| formula | space group | system | theory | remark | result |
|---|---|---|---|---|---|
| Sn$_{2}$Ag$_{3}$Co$_{3}$ | R3m | no spin | WC | - | density of states N(E) averaged over approximately E$_{F}$ ± 0.2 eV 1.291 states/eV per atom |
| InGa3As2Sb2 | Pm | +3.38% shear strain between [001] and [010] | revPBE | doubtful | density of states N(E) averaged over approximately E$_{F}$ ± 0.2 eV 0.060 states/eV per atom |
| Ti$_{2}$Ba$_{2}$N$_{3}$F$_{3}$ | Cm | - | LDA | - | density of states N(E) averaged over approximately E$_{F}$ ± 0.2 eV 0.265 states/eV per atom |
| A15 AlNb$_{3}$ | Pm$\bar{3}$n | +1% uniaxial strain along [110] | r²SCAN | doubtful: the cells may differ in a second way, such as a distortion that only some of them made, so their differences needn't come from the stated change | density of states N(E) averaged over approximately E$_{F}$ ± 0.2 eV 1.313 states/eV per atom; energy relative to the unstrained structure -2.272 meV atom⁻¹; applied uniaxial stress (σ > 0 for tension) -0.198 GPa |
| rock-salt YAs | - | - | optB86b-vdW | - | density of states N(E) averaged over approximately E$_{F}$ ± 0.2 eV 0.113 states/eV per atom |
| TaSi3C2Ge2 | Pm | - | GGA-PBE | - | density of states N(E) averaged over approximately E$_{F}$ ± 0.2 eV 0.178 states/eV per atom |
| TiHfCr$_{2}$N$_{4}$ | P2/m | +2.4% shear strain between [100] and [010] | GGA-PBEsol | doubtful | density of states N(E) averaged over approximately E$_{F}$ ± 0.2 eV 0.253 states/eV per atom; spin polarisation of the electronic states near the Fermi level -62.40 %; largest atomic spin magnetic moment 2.520 μ_B |
| NbS$_{2}$ | P$\bar{3}$m1 | +1% biaxial strain in the (0001) plane | GFN1-xTB (tight binding) | - | density of states N(E) averaged over approximately E$_{F}$ ± 0.2 eV 1.149 states/eV per atom; average Fermi velocity 1.968 10⁵ m/s; average in-plane stress (tensile positive) 1.222 GPa |